DFT results

rhombohedral ordered GaP₀.₆As₀.₄ (No. 160) by PBE+D3(BJ) -> calculated direct band gap 1.176 eV; vs expt.: GaP0.6As0.4 (alloy, F-43m): smallest direct gap 2.16 eV (polycrystal, 1e+17 carriers per cm³, 300 K, electroreflectance)